monoclinic Ga5AlP3As3 in Pm, neutral point defect As_i, 24-atom supercell by r²SCAN => greatest distance moved by any host atom 1.091 Å
CdSnF6 in R-3, neutral Sn interstitial, 32-atom cell by PBE => greatest distance moved by any host atom 0.958 Å
monoclinic KCrO2 in C2/m, neutral point defect H_i, 32-atom supercell by r²SCAN => greatest distance moved by any host atom 0.443 Å
triclinic SnSiGeO6 in P1, neutral point defect V_O (site 6 of 6), 27-atom supercell by r²SCAN => greatest distance moved by any host atom 0.483 Å
alpha-Co2Si, neutral point defect B_i, 24-atom supercell by PBE => greatest distance moved by any host atom 0.294 Å
ThCr2Si2-type BaRu2As2 in I4/mmm, neutral point defect Ba_i, 25-atom supercell by PBE => greatest distance moved by any host atom 0.904 Å
monoclinic TaSi3C2Ge2 in Pm, neutral point defect Cu_i, 32-atom supercell by PBE => greatest distance moved by any host atom 0.562 Å
Sr2MnO4 in I4/mmm, neutral O interstitial, 28-atom cell by PBEsol => greatest distance moved by any host atom 0.312 Å
Ga2NP in P3m1, neutral N interstitial, 36-atom cell by PBEsol => greatest distance moved by any host atom 0.711 Å
trigonal ordered GaTe0.25Se0.5S0.25 in P3m1, neutral point defect Ga_i, 48-atom supercell by PBE+D3(BJ) => greatest distance moved by any host atom 0.347 Å
orthorhombic MgAl2 in Cmmm, neutral point defect B_i, 36-atom supercell by r²SCAN => greatest distance moved by any host atom 0.235 Å
Hf3NbO8 in Pmm2, neutral H interstitial, 24-atom cell by PBE => greatest distance moved by any host atom 0.618 Å
orthorhombic ThAu in Cmcm, neutral point defect Au_i, 24-atom supercell by r²SCAN => greatest distance moved by any host atom 0.557 Å
A15 Mo3Si in Pm-3n, neutral H interstitial, 32-atom cell by r²SCAN => greatest distance moved by any host atom 0.116 Å
zinc-blende InP, neutral point defect P_i, 32-atom supercell by PBEsol => greatest distance moved by any host atom 0.890 Å
zinc-blende AlP in F-43m, neutral H interstitial, 54-atom cell by PBEsol => greatest distance moved by any host atom 0.665 Å
tetragonal Ti2AlCu in P4/mmm, neutral point defect N_i, 32-atom supercell by PBEsol => greatest distance moved by any host atom 0.100 Å
trigonal ordered GaTe0.25Se0.75 in P3m1, neutral point defect H_i, 32-atom supercell by r2SCAN+D3(BJ) => greatest distance moved by any host atom 0.511 Å
trigonal Si6Ge5Sn in P3m1, neutral point defect F_i, 36-atom supercell by PBEsol => greatest distance moved by any host atom 0.059 Å
face-centered cubic Al, neutral point defect C_i, 36-atom supercell by r²SCAN => greatest distance moved by any host atom 0.066 Å
trigonal GeSi4C in P3m1, neutral point defect O_i, 24-atom supercell by r²SCAN => greatest distance moved by any host atom 0.431 Å
rhombohedral ordered Ge0.25Si0.75 in R3, neutral point defect Ge_i, 24-atom supercell by PBEsol => greatest distance moved by any host atom 1.480 Å
monoclinic GeSi8C3 in Cm, neutral point defect V_C (site 2 of 3), 36-atom supercell by PBE => greatest distance moved by any host atom 0.563 Å
trigonal In5GaSe5S in P3m1, neutral point defect Se_i, 36-atom supercell by PBE+D3(BJ) => greatest distance moved by any host atom 1.018 Å
Mg3Cu3As4 in P-43m, neutral Mg interstitial, 40-atom cell by PBE => greatest distance moved by any host atom 2.608 Å
RbCu4S3 in P4/mmm, neutral Cu interstitial, 32-atom cell by PBE => greatest distance moved by any host atom 2.030 Å
tetragonal ordered Sn0.1Si0.4Ge0.5 in I-4m2, neutral point defect F_i, 30-atom supercell by r²SCAN => greatest distance moved by any host atom 0.073 Å
InGa4AlAs6 in P3m1, neutral As interstitial, 36-atom cell by PBEsol => greatest distance moved by any host atom 1.457 Å
rutile TiO2, neutral point defect O_i, 24-atom supercell by r²SCAN => greatest distance moved by any host atom 0.850 Å
monoclinic CaV2O6 in C2/m, neutral point defect Ca_i, 27-atom supercell by PBE => greatest distance moved by any host atom 0.433 Å
FeB-type TiSi, neutral point defect O_i, 32-atom supercell by PBEsol => greatest distance moved by any host atom 0.193 Å
Cs4I3Br in Im-3m, neutral O interstitial, 32-atom cell by PBE => greatest distance moved by any host atom 0.563 Å